Simulation summary

According to r²SCAN, the W_In–F_O complex in IGZO (InGaZnO4) [P2/m, #10] (cation-ordered model, In site with 6 nearest-neighbour O averaging 2.19 Å, O site with 1 Ga and 3 In nearest neighbours averaging 2.15 Å, net spin moment 1 μB for charge +3 and 2 μB for charge +2) (remark: the pair isn't bound at some charges; such values missed their lab check) has a relaxation energy (charge +3, from the geometry of charge +2) of 0.93 eV, a Huang Rhys factor (charge +3, from the geometry of charge +2) of 34, an effective phonon energy (charge +3, along the +3/+2 configuration coordinate) of 22 meV, an effective phonon energy (charge +2, along the +3/+2 configuration coordinate) of 21 meV and an emission width at 0 K (hole capture at charge +2) of 0.40 eV.
At the r²SCAN level, a Sb_Al center in rhombohedral perovskite lanthanum aluminate (total magnetic moment 1 μB for q = +1 and 0 μB for q = 0) (remark: one charge is never the lowest (negative U); from an extrapolated curve; such values missed their lab check) shows a relaxation energy (charge 0, from the geometry of charge +1) of 1.82 eV and a Huang Rhys factor (charge 0, from the geometry of charge +1) of 46.
At the HISS level, a Mg_B center in h-boron nitride (total magnetic moment 2 μB for q = +1 and 1 μB for q = 0) (remark: it has rearranged away from the named sites; such values missed their lab check) shows a relaxation energy (charge +1, from the geometry of charge 0) of 0.63 eV, a Huang Rhys factor (charge +1, from the geometry of charge 0) of 12, an effective phonon energy (charge +1, along the +1/0 configuration coordinate) of 47 meV, a relaxation energy (charge 0, from the geometry of charge +1) of 0.73 eV, a Huang Rhys factor (charge 0, from the geometry of charge +1) of 12 and an effective phonon energy (charge 0, along the +1/0 configuration coordinate) of 55 meV.
At the DD-r2SCAN level, Os on Zn's site in wurtzite ZnO [P63mc] (net spin 2 μB at charge +2 and 3 μB at charge +1, in a metastable form at charge +2) (remark: a lower electronic state was found; the spin is unsure; such values missed their lab check) shows a relaxation energy (charge +2, from the geometry of charge +1) of 1.22 eV, a Huang Rhys factor (charge +2, from the geometry of charge +1) of 51, an effective phonon energy (charge +2, along the +2/+1 configuration coordinate) of 21 meV, an effective phonon energy (charge +1, along the +2/+1 configuration coordinate) of 23 meV and an emission width at 0 K (hole capture at charge +1) of 0.40 eV.
At the r²SCAN level, the Sc_Si–O_C complex in 4H-silicon carbide (at the h site of C and the k site of Si, spin moment 0 μB in charge state +1 and 1 μB in charge state 0) (remark: such values missed their lab check) shows a relaxation energy (charge +1, from the geometry of charge 0) of 1.05 eV, a Huang Rhys factor (charge +1, from the geometry of charge 0) of 23, an effective phonon energy (charge +1, along the +1/0 configuration coordinate) of 44 meV, an effective phonon energy (charge 0, along the +1/0 configuration coordinate) of 38 meV and an emission width at 0 K (hole capture at charge 0) of 0.42 eV.
According to HISS, Al on Si's site next to As on Si's site in alpha-quartz SiO2 [P3221] (net spin 1 μB at charge +1 and 0 μB at charge 0) (remark: such values missed their lab check) has a relaxation energy (charge +1, from the geometry of charge 0) of 1.21 eV, a Huang Rhys factor (charge +1, from the geometry of charge 0) of 23, an effective phonon energy (charge +1, along the +1/0 configuration coordinate) of 44 meV, a relaxation energy (charge 0, from the geometry of charge +1) of 1.76 eV, a Huang Rhys factor (charge 0, from the geometry of charge +1) of 28 and an effective phonon energy (charge 0, along the +1/0 configuration coordinate) of 55 meV.
At the r²SCAN level, the H_i–V_O complex in baddeleyite-type hafnium oxide (at the O site with 3 Hf neighbors (average distance 2.08 Å), spin moment 1 μB in the 0 charge state and 0 μB in the -1 charge state, with the -1 charge state in a metastable structure) (remark: one charge is never the lowest (negative U); such values missed their lab check) shows a relaxation energy (charge 0, from the geometry of charge -1) of 1.64 eV.
At the DD-r2SCAN level, the H_i–N_O complex in beta-gallium oxide [C2/m, #12] (at the O site with 3 Ga neighbors (average distance 1.91 Å), spin moment 1 μB in the +3 charge state and 0 μB in the +2 charge state, with the +2 charge state in a metastable structure) (remark: the pair isn't bound at some charges; such values missed their lab check) shows a relaxation energy (charge +3, from the geometry of charge +2) of 1.94 eV, a Huang Rhys factor (charge +3, from the geometry of charge +2) of 58, an effective phonon energy (charge +3, along the +3/+2 configuration coordinate) of 30 meV, a relaxation energy (charge +2, from the geometry of charge +3) of 1.56 eV, a Huang Rhys factor (charge +2, from the geometry of charge +3) of 52 and an effective phonon energy (charge +2, along the +3/+2 configuration coordinate) of 26 meV.
At the HISS level, a V_Hf center in ordered Hf0.5Zr0.5O2 [Pc, #7] (total magnetic moment 1 μB for q = -1 and 0 μB for q = -2) (remark: such values missed their lab check) shows a relaxation energy (charge -1, from the geometry of charge -2) of 1.66 eV, a Huang Rhys factor (charge -1, from the geometry of charge -2) of 38, an effective phonon energy (charge -1, along the -1/-2 configuration coordinate) of 40 meV, a relaxation energy (charge -2, from the geometry of charge -1) of 1.69 eV, a Huang Rhys factor (charge -2, from the geometry of charge -1) of 37 and an effective phonon energy (charge -2, along the -1/-2 configuration coordinate) of 42 meV.
According to HISS, a C_La center in A-type lanthanum oxide (total magnetic moment 0 μB for q = +1 and 1 μB for q = 0) (remark: one charge is never the lowest (negative U); from an extrapolated curve; such values missed their lab check) has a relaxation energy (charge 0, from the geometry of charge +1) of 1.16 eV and a Huang Rhys factor (charge 0, from the geometry of charge +1) of 39.
According to DD-r2SCAN, the Te_Si–Te_Si complex in diamond cubic silicon [Fd-3m, #227] (total magnetic moment 1 μB for q = +1 and 0 μB for q = 0) (remark: depends on the cell's size; such values missed their lab check) has a relaxation energy (charge +1, from the geometry of charge 0) of 0.02 eV, a Huang Rhys factor (charge +1, from the geometry of charge 0) of 1.3, an effective phonon energy (charge +1, along the +1/0 configuration coordinate) of 12 meV, a relaxation energy (charge 0, from the geometry of charge +1) of 0.01 eV, a Huang Rhys factor (charge 0, from the geometry of charge +1) of 1.3 and an effective phonon energy (charge 0, along the +1/0 configuration coordinate) of 11 meV.
According to r²SCAN, a Sb_Zr center in monoclinic zirconia [P21/c, #14] (total magnetic moment 0 μB for q = +1 and 1 μB for q = 0) (remark: one charge is never the lowest (negative U); such values missed their lab check) has a relaxation energy (charge +1, from the geometry of charge 0) of 1.28 eV, a Huang Rhys factor (charge +1, from the geometry of charge 0) of 25, an effective phonon energy (charge +1, along the +1/0 configuration coordinate) of 46 meV, a relaxation energy (charge 0, from the geometry of charge +1) of 1.19 eV, a Huang Rhys factor (charge 0, from the geometry of charge +1) of 26 and an effective phonon energy (charge 0, along the +1/0 configuration coordinate) of 40 meV.
At the HSE level, a Mo_i center in corundum (alumina) (total magnetic moment 1 μB for q = +5 and 2 μB for q = +4) (remark: the same atoms are lower as another defect; an unsure charge correction; such values missed their lab check) shows a relaxation energy (charge +5, from the geometry of charge +4) of 1.06 eV, a Huang Rhys factor (charge +5, from the geometry of charge +4) of 12, an effective phonon energy (charge +5, along the +5/+4 configuration coordinate) of 77 meV, a relaxation energy (charge +4, from the geometry of charge +5) of 1.10 eV, a Huang Rhys factor (charge +4, from the geometry of charge +5) of 13 and an effective phonon energy (charge +4, along the +5/+4 configuration coordinate) of 78 meV.
According to HSE, a P_i center in cubic gallium phosphide (total magnetic moment 1 μB for q = 0 and 0 μB for q = -1) (remark: such values missed their lab check) has a relaxation energy (charge 0, from the geometry of charge -1) of 0.32 eV, a Huang Rhys factor (charge 0, from the geometry of charge -1) of 26, an effective phonon energy (charge 0, along the 0/-1 configuration coordinate) of 12 meV, a relaxation energy (charge -1, from the geometry of charge 0) of 0.29 eV, a Huang Rhys factor (charge -1, from the geometry of charge 0) of 17 and an effective phonon energy (charge -1, along the 0/-1 configuration coordinate) of 16 meV.
According to DD-r2SCAN, a W_Ga center in ZB gallium arsenide (total magnetic moment 2 μB for q = +1 and 1 μB for q = 0) (remark: the spin is unsure; such values missed their lab check) has a relaxation energy (charge +1, from the geometry of charge 0) of 0.07 eV, a Huang Rhys factor (charge +1, from the geometry of charge 0) of 3.2, an effective phonon energy (charge +1, along the +1/0 configuration coordinate) of 20 meV, a relaxation energy (charge 0, from the geometry of charge +1) of 0.07 eV, a Huang Rhys factor (charge 0, from the geometry of charge +1) of 3.2 and an effective phonon energy (charge 0, along the +1/0 configuration coordinate) of 20 meV.
According to DD-r2SCAN, a Cl_Te center in sphalerite zinc telluride (total magnetic moment 1 μB for q = 0 and 0 μB for q = -1) (remark: one charge is never the lowest (negative U); from an extrapolated curve; such values missed their lab check) has a relaxation energy (charge -1, from the geometry of charge 0) of 1.66 eV.
At the HSE level, Pd on Ti's site in tetragonal SrTiO3 [I4/mcm] (net spin 1 μB at charge -1 and 2 μB at charge -2) (remark: depends on the cell's size; may include a distortion of the host itself; such values missed their lab check) shows a relaxation energy (charge -1, from the geometry of charge -2) of 1.17 eV, a Huang Rhys factor (charge -1, from the geometry of charge -2) of 26, an effective phonon energy (charge -1, along the -1/-2 configuration coordinate) of 38 meV, a relaxation energy (charge -2, from the geometry of charge -1) of 1.23 eV, a Huang Rhys factor (charge -2, from the geometry of charge -1) of 27 and an effective phonon energy (charge -2, along the -1/-2 configuration coordinate) of 39 meV.
At the DD-r2SCAN level, the V_Al–Si_Al complex in 2H-aluminum nitride (total magnetic moment 2 μB for q = +2 and 3 μB for q = +1, metastable configuration at q = +2) (remark: may be a broken-symmetry spin state; the spin is unsure; the pair isn't bound at some charges; such values missed their lab check) shows a relaxation energy (charge +2, from the geometry of charge +1) of 0.86 eV, a Huang Rhys factor (charge +2, from the geometry of charge +1) of 13, an effective phonon energy (charge +2, along the +2/+1 configuration coordinate) of 59 meV, a relaxation energy (charge +1, from the geometry of charge +2) of 0.76 eV, a Huang Rhys factor (charge +1, from the geometry of charge +2) of 11 and an effective phonon energy (charge +1, along the +2/+1 configuration coordinate) of 60 meV.
According to r2SCAN with HSE06 band edges, a Ta_B center in zinc-blende boron phosphide [F-43m, #216] (remark: a charge may not be stable; unreliable, as a larger cell changes the relaxation energy greatly) has a relaxation energy (electron capture at charge +1) of 0.53 eV.
According to DD-RSH-CAM, a Ni_i center in zinc-blende indium phosphide [F-43m, #216] (remark: a lower state may be missing; unreliable, as a larger cell changes the relaxation energy greatly; this method missed its lab check on levels) has a relaxation energy (electron capture at charge +2) of 0.19 eV.
At the DD-r2SCAN level, a Zn_Sn center in rutile tin dioxide [P42/mnm, #136] (total magnetic moment 2 μB for q = 0 and 1 μB for q = -1) (remark: the same atoms are lower as another defect; such values missed their lab check) shows a relaxation energy (charge 0, from the geometry of charge -1) of 1.23 eV, a Huang Rhys factor (charge 0, from the geometry of charge -1) of 40, an effective phonon energy (charge 0, along the 0/-1 configuration coordinate) of 26 meV, a relaxation energy (charge -1, from the geometry of charge 0) of 1.38 eV, a Huang Rhys factor (charge -1, from the geometry of charge 0) of 40 and an effective phonon energy (charge -1, along the 0/-1 configuration coordinate) of 30 meV.
At the DD-r2SCAN level, the O_i–Bi_Ge complex in diamond-cubic germanium (total magnetic moment 1 μB for q = 0 and 0 μB for q = -1) (remark: one charge is never the lowest (negative U); the pair isn't bound at some charges; such values missed their lab check) shows a relaxation energy (charge 0, from the geometry of charge -1) of 0.22 eV, a Huang Rhys factor (charge 0, from the geometry of charge -1) of 24, an effective phonon energy (charge 0, along the 0/-1 configuration coordinate) of 9 meV, a relaxation energy (charge -1, from the geometry of charge 0) of 0.42 eV, a Huang Rhys factor (charge -1, from the geometry of charge 0) of 27 and an effective phonon energy (charge -1, along the 0/-1 configuration coordinate) of 15 meV.
According to HSE, the Cd_Ga–Cd_Ga complex in hexagonal gallium nitride (total magnetic moment 1 μB for q = -1 and 0 μB for q = -2) (remark: the pair isn't bound at some charges; such values missed their lab check) has a relaxation energy (charge -1, from the geometry of charge -2) of 0.37 eV, a Huang Rhys factor (charge -1, from the geometry of charge -2) of 8.5, an effective phonon energy (charge -1, along the -1/-2 configuration coordinate) of 32 meV, a relaxation energy (charge -2, from the geometry of charge -1) of 0.42 eV, a Huang Rhys factor (charge -2, from the geometry of charge -1) of 9.3 and an effective phonon energy (charge -2, along the -1/-2 configuration coordinate) of 36 meV.
At the HSE level, B on Si's site next to a vacancy of Si in zinc-blende SiGe [F-43m] (an ordered alloy, net spin 0 μB at charge +1 and 1 μB at charge 0) (remark: the same atoms are lower as another defect; such values missed their lab check) shows a relaxation energy (charge +1, from the geometry of charge 0) of 0.13 eV, a Huang Rhys factor (charge +1, from the geometry of charge 0) of 13, an effective phonon energy (charge +1, along the +1/0 configuration coordinate) of 10 meV, a relaxation energy (charge 0, from the geometry of charge +1) of 0.11 eV, a Huang Rhys factor (charge 0, from the geometry of charge +1) of 13 and an effective phonon energy (charge 0, along the +1/0 configuration coordinate) of 9 meV.
According to DD-r2SCAN, a Mg_C center in cubic diamond (carbon) (total magnetic moment 2 μB for q = 0 and 1 μB for q = -1) (remark: such values missed their lab check) has a relaxation energy (charge 0, from the geometry of charge -1) of 0.15 eV, a Huang Rhys factor (charge 0, from the geometry of charge -1) of 1.9, an effective phonon energy (charge 0, along the 0/-1 configuration coordinate) of 81 meV, a relaxation energy (charge -1, from the geometry of charge 0) of 0.16 eV, a Huang Rhys factor (charge -1, from the geometry of charge 0) of 1.8 and an effective phonon energy (charge -1, along the 0/-1 configuration coordinate) of 87 meV.
According to HSE, Na on Mg's site in MgO [Fm-3m] (net spin 1 μB at charge 0 and 0 μB at charge -1) (remark: from an extrapolated curve; such values missed their lab check) has a relaxation energy (charge 0, from the geometry of charge -1) of 0.88 eV and a Huang Rhys factor (charge 0, from the geometry of charge -1) of 15.
According to DD-r2SCAN, a Re_W center in 2H-tungsten diselenide (total magnetic moment 1 μB for q = 0 and 0 μB for q = -1) (remark: such values missed their lab check) has a relaxation energy (charge 0, from the geometry of charge -1) of 0.19 eV, a Huang Rhys factor (charge 0, from the geometry of charge -1) of 13, an effective phonon energy (charge 0, along the 0/-1 configuration coordinate) of 14 meV, a relaxation energy (charge -1, from the geometry of charge 0) of 0.14 eV, a Huang Rhys factor (charge -1, from the geometry of charge 0) of 9.6 and an effective phonon energy (charge -1, along the 0/-1 configuration coordinate) of 14 meV.
At the HISS level, a Sb_Cd center in zinc-blende cadmium telluride [F-43m, #216] (total magnetic moment 1 μB for q = +2 and 0 μB for q = +1) (remark: such values missed their lab check) shows a relaxation energy (charge +2, from the geometry of charge +1) of 0.23 eV, a Huang Rhys factor (charge +2, from the geometry of charge +1) of 17, an effective phonon energy (charge +2, along the +2/+1 configuration coordinate) of 13 meV, a relaxation energy (charge +1, from the geometry of charge +2) of 0.27 eV, a Huang Rhys factor (charge +1, from the geometry of charge +2) of 18 and an effective phonon energy (charge +1, along the +2/+1 configuration coordinate) of 14 meV.